We ran r²SCAN+rVV10 on PbGe2I6 in P-31m and found that its modulus of rigidity is 8 GPa and its E-modulus is 21 GPa.